First-principles data

Task: estimate the optB88-vdW result for HfVAlC (P-6m2) (ordered P3m1 structure with 0% unlike-atom pairs) (remark: doubtful: it includes the strain energy of another functional's geometry).
Answer: energy per atom referenced to the P-3m1-ordered phase with 0% unlike pairs 5.013 meV per atom

Q: What does MACE-MPA-0 (machine-learned potential) give for TiTaAlC (P-6m2)?
A: The energy per atom referenced to the P-3m1-ordered phase with 0% unlike pairs is -5.977 meV per atom.